First-principles data

Ta₄C₅ (No. 87), (001) biaxial strain, ε∥ = +2%, ε⊥ = 0 by PBE => mean nearest-neighbour (NN) spacing 2.188 Å, shortest C–X distance (X in the first shell) 2.185 Å, longest C bond length in the first coordination shell 2.375 Å
CaCo₂ZrO₆ (No. 155) by PBE+U => calculated minimum direct band gap 1.685 eV
titanium orthosilicate (TiSiO₄) (No. 9) by MACE-MPA-0 (machine-learned potential) => ΔEf -3.05 eV/atom
Ga2PAs (Cm) by PBEsol => cell parameter a 14.56 Å, unit-cell parameter b 3.912 Å, c 9.353 Å, theoretical density 4.771 g/cm3, mean nearest-neighbour (NN) spacing 2.379 Å, lattice angle β of the conventional cell 105.9 deg